DFT results

Q: What does r2SCAN on r2SCAN+rVV10 geometries give for a Cl atom (bonded to Ga) of intact adsorbed GaCl3 on hydroxylated monoclinic HfO$_2$($\bar{1}$11) surface (2.3 terminal OH/nm², 2.3 bridging OH/nm²) (coverage 0.76 × 10¹⁴ cm⁻²)?
A: The Q$_{Bader}$ of Cl (ground state) is -0.59 e, the Cl Bader charge (core-hole state, incl. hole charge) is 0.13 e and the screening electrons gained by the adsorbate with the core hole (Bader count, which overstates charge transfer) is 0.16.

Q: What does r2SCAN on r2SCAN+rVV10 geometries give for a Cl atom (bonded to Si; one of 2 alike) of intact adsorbed Si2Cl6 on bare W(110) (coverage 0.88 per nm²) (remark: at best metastable, as a reacted form is lower; a charge-transfer final state, so the main line may lie higher)?
A: The Cl Bader charge (core-hole state, incl. hole charge) is -0.09 e and the screening electrons gained by the adsorbate with the core hole (Bader count, which overstates charge transfer) is 0.87.